First-principles data

[HSE06] triclinic C11H13N5O6 in #2: calculated energy band gap = 3.16 eV